First-principles data

Ru(0001) with hcp-site O at one-quarter-monolayer coverage in a (2×2) arrangement, band of the C-H stretch of CH3 bonded to three Ru (the higher in wavenumber of 2 such; one mode per cell) at the reacting site after the step AlMe3 → AlMe2* + Me*, 1.0 nm² cell by rev-vdW-DF2 (remark: not checked against measurements; the product may have lower forms) -> out-of-plane IR intensity per cell 0.0 km/mol
tellurantimony (antimony telluride), K interstitial defect, in the growth that favours it most, with chemical potentials relative to the elements of -2 eV for K by r2SCAN+rVV10 with HSE06 band edges + a hydrogenic model with r2SCAN's band mass (remark: an unsure finite-size correction; a lower state may be missing; not converged with the cell's size; not checked against measurements) -> formation energy E_f of the defect with charge 0 for a Fermi level at the top of the valence band 1.75 eV
short-circuited TiN(111)/Hf0.5Zr0.5O2(001)/TiN(111) capacitor with a polar Pca2_1 film and Ti-terminated electrodes, 8 cation planes thick, ordered alloy, rock-salt TiN strained to fit the film, abrupt single-domain model, polarization counted from cubic fluorite, with 1 O removed for each outermost cation at its top interface, at the top electrode by LDA on r2SCAN+rVV10 geometries (remark: the same calculation in r2SCAN+rVV10 missed its lab check; a band edge is near the Fermi level in r2SCAN+rVV10, so carriers may spill into the film; electrons in the film probably pin an interface's barrier; includes any change in the interface's bonding) -> change in electron barrier height on polarisation reversal (pointing away from the electrode minus towards it) 0.75 eV
antipolar orthorhombic (Pbca) ZrO2 with Ho on 6.25% of the cation sites and compensating vacancies on 1.56% of the O sites, stress-free, one quasi-random Zr30Ho2O63 cell by r2SCAN+rVV10 -> effective coordination number of Ho 6.4, average bond length l_av of Ho 2.259 Å, effective coordination number of Zr 6.7, average bond length l_av of Zr 2.147 Å, effective coordination number of O 3.4, average bond length l_av of O 2.150 Å